DFT results

F-terminated m-HfO2(-111) (18.3 F nm⁻²), etch step *HfF5 + *O + HF(g) + H2O(g) → *HfF5-F + *O-H + H2O(g) (HF splitting its H-F bond over HfF5 and O, with H2O as the proton's relay), surface area of 1.31 nm² per cell
functional: r2SCAN+rVV10
remark: other bonds change too; the saddle covers only a later part of the step; the saddle may be that of another motion; the surface is metastable, as it has a lower form
Bader charge of the reacting Hf at the TS: 2.83 e
Bader charge of the reacting F at the TS: -0.69 e